anatase TiO2 with 1 Be for Ti and 2 Ta for Ti in 8 formula units, lowest arrangement found, stress-free / r2SCAN+rVV10 (remark: this method missed its lab check; the rutile cell is partly reconstructed; these methods wrongly put other TiO2 phases below rutile) / energy relative to the rutile phase: 70.4 meV per formula unit
α-PbO2-structured TiO2 with 1 Zn_Ti and 2 Ta_Ti substitutions in 8 formula units, lowest arrangement found, stress-free / r2SCAN+rVV10 (remark: this method missed its lab check; these methods wrongly put other TiO2 phases below rutile; the α-PbO2-type cell's phonons weren't tested) / energy relative to the rutile phase: -28.7 meV per formula unit